Calculated properties

## ZrRuN (P4/nmm)
optB88-vdW results
E_form: -1.17 eV per atom